DFT results

[rVV10] SnPt₃S₈ [C2/m, #12]: hole eff. mass (directional harmonic avg.) = 0.689 m_0, isotropic shear modulus μ (Hill approximation) = 30.14 GPa, modulus of elasticity (Hill average) = 74.80 GPa, Hill-averaged Poisson ratio = 0.241